Calculated properties

We ran HSE06 on the Na_Al defect in GaAl7N8 (Cm) (an ordered alloy, on the 2a site with 4 N neighbours at a mean 1.90 Å) (remark: this charge state isn't settled) and found that its r_min(Na–N), charge state q = +1 is 2.19 Å, its sodium displacement from the lattice site in the +1 charge state is 0.09 Å, its r_min(Na–N), charge state q = -1 is 2.17 Å, its sodium displacement from the lattice site in the -1 charge state is 0.04 Å, its r_min(Na–N), charge state q = -2 is 2.17 Å and its sodium displacement from the lattice site in the -2 charge state is 0.01 Å.